PBEsol + non-self-consistent spin-orbit coupling on rescaled r2SCAN geometries run on Nb3Al (Pm-3n, no. 223), isolated 1.24 nm thick (100) slab, 9 atomic layers thick, Al/Nb-terminated on both sides, at 300 K, current parallel to the better-conducting in-plane <100> axis (remark: not checked against measurements; functionals differ widely on its moments) finished: ballistic conductance per width (Fermi level shifted by -0.2 eV) = 8.12 G₀/nm, ballistic conductance per width (Fermi level shifted by -0.1 eV) = 8.40 G₀/nm, ballistic conductance per width (Fermi level shifted by +0.1 eV) = 7.86 G₀/nm, ballistic conductance per width (Fermi level shifted by +0.2 eV) = 8.43 G₀/nm
RPBE//r2SCAN+rVV10 run on fluorinated (-111) surface of monoclinic HfO2 with 18.3 F atoms per nm², reaction Hf(CF3COO)4* → Hf vacancy + Hf(CF3COO)4(g) at a top Hf atom (originally bonded to 6 F; already out on the surface, 6.3 Å from its lattice site), 1.31 nm² cell of a rebuilt version of the surface (remark: not checked against measurements; crowded by its periodic images; includes a rearrangement of the surface; the surface has many rebuilt forms, and lower ones may exist; the surface is metastable, as it has a lower form) finished: desorption energy of the etch product = -0.11 eV
DD-r2SCAN run on α-Al2O3 (R-3c), interstitial Ag, in its lowest form at each charge (remark: the same atoms are lower as another defect; the supercell may bias an open shell's anisotropy; not checked against measurements) finished: lowest principal value of the elastic dipole (positive if it expands the crystal) (charge +3, Fermi level at the valence band top) = 20.5 eV, middle principal value of the elastic dipole (positive if it expands the crystal) (charge +3, Fermi level at the valence band top) = 20.5 eV, highest principal value of the elastic dipole (positive if it expands the crystal) (charge +3, Fermi level at the valence band top) = 60.4 eV
PBEsol ΔSCF on r2SCAN geometries run on hexagonal GeO2, fluorine at the oxygen position complexed with yttrium at the germanium position, charge -2, atom: Y with 4 O at 2.11 to 3.01 Å and 1 F at 2.23 Å, part of the defect (remark: such values missed their lab check, which had only other elements) finished: core-level Y 3d binding-energy shift (relative to Y on Ge's site at charge -1) = -0.31 eV
DFT (r2SCAN) run on amorphous indium gallium zinc oxide with an atomic ratio of In:Ga:Zn = 3:1:2, In atom (bonded to 6 O; 2.83 Å from the defect) at interstitial H (charge -1; as H on metal; nearest metals Zn at 1.7 Å, In at 1.8 Å, In at 2.8 Å, In at 2.8 Å and Ga at 3.4 Å) (remark: not checked against measurements; a learned potential made the glass; usually not the lowest form at this charge; without the cell's charged background, about 0.2 eV higher per unit of positive charge; with the core hole its sign may differ) finished: initial-state In 1s binding-energy shift (relative to its element's mean in the defect-free film) = 0.13 eV, initial-state In 1s binding-energy shift (relative to the same atom without the defect) = 0.01 eV
rev-vdW-DF2 run on uncovered (0001) face of ruthenium, band of the symmetric W-C stretch of C bonded to O and W (one mode per cell) at the reacting site before the step W(CO)5* → W(CO)4* + CO* (earlier: W(CO)6 dissociates at its bond to CO), lateral cell size 1.0 nm² finished: mean length of the stretching bonds = 2.037 Å
TASK on r2SCAN geometries run on wurtzite CdS (P63mc) with an Br-for-S substitution level of 2.78%, 5.5×10²⁰ per cm³, neutral dopant repeated periodically, cell clamped at the dopant-free r2SCAN+rVV10 lattice, SO coupling ignored (remark: not checked against measurements) finished: Fermi level above the conduction band edge (undoped host with as many electrons in rigid bands) = 0.822 eV, density of states at the Fermi level (undoped host with as many electrons in rigid bands) = 1.3e+21 per eV per cm³
rev-vdW-DF2 run on an adlayer of Cp on Rh(100), 1.16 nm² cell finished: work function (3.4 per nm²) = 3.75 eV, mean Bader charge per adsorbate (3.4 per nm²) = -0.33 e